Simulation summary

Ni (Fm-3m), Rh on Ni's site / GGA-PBEsol / local moment of the impurity atom 0.6 μ_B / change in total magnetic moment due to the defect 0.2 μ_B
cubic Co (#225), substitutional Sc atom / GGA-PBEsol / local moment of the impurity atom -0.2 μ_B / change in total magnetic moment due to the defect -4.2 μ_B
cubic Cu (#225), complex of a substitutional Co atom and a lattice vacancy, in the lowest form on its migration path / r²SCAN / local moment of the impurity atom 1.8 μ_B / change in total magnetic moment due to the defect 1.9 μ_B
bcc Nb, substitutional Co atom / RPBE / local moment of the impurity atom 0.0 μ_B / change in total magnetic moment due to the defect 0.0 μ_B